titanium zirconium tungsten carbide TiZrW2C4 in P2/m by RPA@r²SCAN => formation energy per atom -0.48 eV atom⁻¹
lead zinc tin telluride Pb2ZnSnTe4 in P2/m by SevenNet-l3i5 (machine-learned potential) => formation energy per atom -0.29 eV atom⁻¹
ZnBiAsO5 in P-1 by DFT-r2SCAN => formation energy per atom -1.52 eV atom⁻¹
MoCu intermetallic in Pm-3m by RPA@r²SCAN => formation energy per atom 0.52 eV atom⁻¹